gold (space group Fm-3m, cubic), He interstitial at the 60° 1/2⟨110⟩ dislocation, b = 1/2⟨110⟩, ξ ∥ ⟨110⟩, (111) glide plane, defect repeated periodically every 8.7 Å along the line by DFT (PBEsol) => nearest-neighbor distance of He at the dislocation core 2.19 Å, q_Löwdin(He) at the dislocation core 0.03 e, separation between the most favourable binding site and the centre of the dislocation core 3.0 Å, Voronoi excess volume of its most favourable core site before segregation 2.9 %